First-principles data

Q: What does PBEsol give for Si: silicon with 2 B added and 3 Si removed, in charge state −2, structure c65a17?
A: The total energy change from the initial state is -0.38 eV.